DFT results

crystal  space group  functional  result
Ba2MgAlN3  C2/c  r²SCAN  volumetric mass density 4.53 g/cm^3; cohesive energy per atom 4.35 eV/atom
Hf2GeN4  Pnma  r²SCAN  volumetric mass density 9.24 g/cm^3; cohesive energy per atom 6.39 eV/atom
WGaSi  P222  r²SCAN  volumetric mass density 10.96 g/cm^3; formation energy with respect to competing phases 77 meV atom⁻¹; cohesive energy per atom 5.28 eV/atom; density of states at the Fermi level 0.46 per eV per atom
RhZrTe4  P2_1/m  r²SCAN+rVV10  volumetric mass density 6.97 g/cm^3; formation energy with respect to competing phases 121 meV atom⁻¹; cohesive energy per atom 4.28 eV/atom; density of states at the Fermi level 0.43 per eV per atom
LaCe2H6  Immm  r²SCAN  volumetric mass density 5.40 g/cm^3; formation energy with respect to competing phases 0 meV atom⁻¹; cohesive energy per atom 3.57 eV/atom; density of states at the Fermi level 0.29 per eV per atom
Ti(CO3)2  P2_1/c  r²SCAN+rVV10  volumetric mass density 2.93 g/cm^3; formation energy with respect to competing phases 27 meV atom⁻¹; cohesive energy per atom 6.18 eV/atom
Ti2O3(SO4)  Cccm  r²SCAN  volumetric mass density 3.06 g/cm^3; formation energy with respect to competing phases 43 meV atom⁻¹; cohesive energy per atom 5.73 eV/atom
LaMg3N3  Pc  r²SCAN  volumetric mass density 4.31 g/cm^3; formation energy with respect to competing phases 61 meV atom⁻¹; cohesive energy per atom 4.38 eV/atom